DFT results

- wurtzite AlN in P63mc, temperature: 300, grain: 20, mass of: Al, mass: 63.2: Boltzmann equation in r²SCAN+rVV10, with Al's mass set to 63.2 mean lattice thermal conductivity in grains of 20 nm at 300 K by the Boltzmann equation in r2SCAN, with one element's mass changed 25.46 W/(m K)